Simulation summary

r2SCAN+rVV10, harmonic gives Be5Se4S [R3m] a lowest optical phonon at Γ (negative if imaginary) by r2SCAN of 20 cm⁻¹, a highest phonon at Γ without the LO shift by r2SCAN of 641 cm⁻¹, a lowest phonon among the waves that double the cell (negative if imaginary) by r2SCAN of 10 cm⁻¹, a top of the phonon spectrum by r2SCAN of 652 cm⁻¹, a mean phonon frequency by r2SCAN of 344 cm⁻¹ and a ratio of the lowest phonon gap's upper edge to its lower (1 if there is no gap) by r2SCAN of 1.18.
Boltzmann equation in PET-MAD, on a structure that the potential relaxed and DFT didn't predicts that tetragonal Ag2ZnSnTe4 [I-4, #82] (temperature: 300) has a share of the lattice thermal conductivity that is tunnelling between modes at 300 K by the Boltzmann equation in a learned potential of 4.09 %, a share of the heat-carrying phonons' scattering that is by four-phonon collisions at 300 K by the Boltzmann equation in a learned potential of 21.4 %, a free path beyond which half of the heat is carried at 300 K by the Boltzmann equation in a learned potential of 85.5 nm, a lattice thermal conductivity along a at 300 K by the Boltzmann equation in a learned potential of 1.86 W/(m K), a lattice thermal conductivity along b at 300 K by the Boltzmann equation in a learned potential of 1.86 W/(m K) and a lattice thermal conductivity along c at 300 K by the Boltzmann equation in a learned potential of 1.91 W/(m K).
r2SCAN+rVV10 gives triclinic Nb2OTe4Cl10 [P-1, #2] a volume of 27.4 Å³/atom.
r²SCAN predicts that orthorhombic CaNiCo2O6 [Pnma, #62] has a density of 5.40 g/cm³, an energy above competing phases of 54 meV/atom and a cohesive energy of 4.97 eV/atom.
r²SCAN predicts that Ca4Bi6O13 [Amm2] has a shear modulus of 29 GPa and a Young's modulus of 76 GPa.
r²SCAN predicts that trigonal Cs2Sc(HPO3)2Cl [P-3, #147] has a density of 3.24 g/cm³ and a cohesive energy of 4.83 eV/atom.
a calculation of effective masses (r2SCAN on HSE06's structure, without spin-orbit coupling) predicts that orthorhombic Ba3GeO4 [Pmn21, #31] has a density-of-states mass of the electrons of 2.10 mₑ, a density-of-states mass of the holes of 1.78 mₑ, a mean hole mass of 1.06 mₑ, an electrons' least distance to the next band, among the states near their edge of 0.00 eV, an electron mass in the lightest direction of 0.81 mₑ and an electron mass in the heaviest direction of 1.91 mₑ.
r²SCAN gives rhombohedral Li4LuSc3C2O4 [R3m, #160] (remark: without LO-TO splitting) a highest zone-center phonon of 703 cm-1.